Simulation summary

| compound | symmetry | case | functional | result |
|---|---|---|---|---|
| Al₁₀Ni₂NbTaTi₂ | I4/mmm, #139 | - | DFT-PBEsol | magnetic moment 0.11 μ_B/atom |
| Ge3Si6C5 | R3m | at 3 GPa | DFT (LDA) | calculated Eg 0.00 eV |